BaCaAlF7 (P2/c); hybrid DFT (HSE06); theoretical least direct gap 9.50 eV